First-principles data

When hydrogen at an interstitial site in aluminum arsenide AlAs (q = +1, point group Cs, approximately C_3v) is calculated with HSE06 at r2SCAN's lattice, the bond length H-As (at the defect, 64-site cell, one k-point) is 1.543 Å.